formula  case  theory  remark  ΔE_seg, most stable site, referenced to the like site in bulk RuAl (negative for binding) [eV]
substitutional Co on the Al site at the Σ5(210)[001] symmetric tilt grain boundary of CsCl-type RuAl  0.84 solute atoms/nm²  DFT (r2SCAN)  not checked against measurements  -0.08